First-principles data

monoclinic HfO2 [P2_1/c], Sr-Ti pair (SrHf–TiHf), charge -1, spin 1/2, about C1 symmetry, nucleus: O with 1 Ti at 1.86 Å, 1 Hf at 2.12 Å, 1 O at 2.12 Å and 1 Sr at 2.50 Å, 2.12 Å from the atom with the most spin
functional: HSE06
remark: this charge is never the stable one
net p spin on the atom (in its PAW sphere): 0.324 electrons